optB88-vdW run on Cd5Cu (P-3m1, No. 164) finished: DOS within ~0.2 eV of EF = 0.315 states/eV per atom
PBEsol run on Hf2CuC (P63/mmc, No. 194) finished: DOS within ~0.2 eV of EF = 0.692 states/eV per atom, Hill-averaged shear modulus GH = 49.60 GPa, aggregate Young's modulus Y (VRH) = 134.3 GPa, C11 = 271.7 GPa, C12 = 99.80 GPa, C13 = 109.9 GPa
revTPSS run on VMn2 (I4/mmm, No. 139) finished: DOS within ~0.2 eV of EF = 1.118 states/eV per atom, average band velocity magnitude at EF = 3.230 10⁵ m/s
rMS-RPBEl run on Ti5MoCo4 (P4/mmm, No. 123), +0.75% biaxial strain in the (110) plane finished: DOS within ~0.2 eV of EF = 1.022 states/eV per atom
r2SCAN-L run on LuNi4Au (F-43m, No. 216) finished: DOS within ~0.2 eV of EF = 1.033 states/eV per atom
LDA run on ScRhFeCd (F-43m) finished: DOS within ~0.2 eV of EF = 1.365 states/eV per atom, average band velocity magnitude at EF = 1.532 10⁵ m/s, near-EF spin polarization = -84.11 %, Hill-averaged shear modulus GH = 50.92 GPa, aggregate Young's modulus Y (VRH) = 137.6 GPa, C11 = 189.9 GPa
r2SCAN run on ordered TiZn0.75Hg0.25 (I4/mmm, No. 139) finished: DOS within ~0.2 eV of EF = 0.514 states/eV per atom, near-EF spin polarization = 16.29 %, highest spin moment of any atom = 0.841 μB
r2SCAN+rVV10 run on MnRu3Ga2 (P-3m1, No. 164), on the lattice of MnNi3Ga2 finished: DOS within ~0.2 eV of EF = 0.484 states/eV per atom, near-EF spin polarization = 19.16 %, highest spin moment of any atom = 2.770 μB
HSEsol run on Zr4CN (Cmmm, No. 65) finished: DOS within ~0.2 eV of EF = 0.434 states/eV per atom
SOGGA run on CdZrZnSn (Pmmm, No. 47) finished: DOS within ~0.2 eV of EF = 0.335 states/eV per atom, average band velocity magnitude at EF = 6.901 10⁵ m/s
AM05 run on β-W, -0.75% biaxial strain in the (001) plane finished: DOS within ~0.2 eV of EF = 0.301 states/eV per atom, E_strain = 4.200 meV/atom, mean in-plane stress σ∥ (positive = tensile) = -5.706 GPa
LDA run on TiV2Sn (Ama2), on the lattice of TiNb2Sn finished: DOS within ~0.2 eV of EF = 1.928 states/eV per atom, near-EF spin polarization = -12.52 %, highest spin moment of any atom = 0.528 μB